Compound, Case, Functional, Remark, Result
bare Ru(0001), "surface Ru atom (bonded to 9 Ru, and to Cl and Al of the adsorbate; level with the adsorbate-free surface's top heavy atom; one of 2 alike) beside intact adsorbed AlMeCl2, coverage 0.99 per nm²", PBEsol ΔSCF on r2SCAN+rVV10 geometries, "its lab check passed, but had no case like this; at best metastable, as a reacted form is lower", Ru 3d5/2 core-level binding energy relative to EF (calibrated against one experimental peak) 279.81 eV; EB(Ru 3d5/2) − EB(substrate Ru 3d5/2) -0.19 eV
Pt(111) with a quarter monolayer of O adsorbed at fcc hollows in a (2×2) pattern, "Ru atom (in C8H10O2Ru; bonded to 6 C, and to O of the surface) of the adsorbed product of the step Ru(dmbd)(CO)3 → Ru(dmbd)(CO)2* + CO* (dmbd = 2,3-dimethylbutadiene), coverage 0.94 per nm²", r2SCAN ΔSCF on r2SCAN+rVV10 geometries, "its lab check passed, but had no case like this; the program warned about the relaxation's electronic state; its calibration, in a metal, may not carry over; the product may have lower forms; less sure for a transition metal in a compound", Ru 3d5/2 core-level binding energy relative to EF (calibrated against one experimental peak) 280.55 eV
"TiN(111), with a full layer of NH in the places of the next N", "Ru atom (bonded to 4 O) of intact adsorbed RuO4, coverage 1.08 per nm²", PBEsol ΔSCF on r2SCAN+rVV10 geometries, "its lab check passed, but had no case like this; an idealized termination; its calibration, in a metal, may not carry over; a bond of the surface opens; less sure for a transition metal in a compound", Ru 3d5/2 core-level binding energy relative to EF (calibrated against one experimental peak) 282.52 eV